Compound, Space group, lab value, Functional, Remark, Result
NbSiC2, "P6_3mc, No. 186", -, LDA, doubtful: it includes the strain energy of another functional's geometry, formation energy 0.1 eV/atom
CeAg3Bi2, P-3m1, -, PBEsol, -, net magnetic moment 0.2 μB/atom
Ni2PtTiSi4, "Pm, No. 6", -, LDA, doubtful: it includes the strain energy of another functional's geometry, formation energy -0.5 eV/atom
B2 LaP, -, "LaP (NaCl type, Fm-3m): formation enthalpy -72.2 kcal/mol", PBEsol, -, formation energy -1.2 eV/atom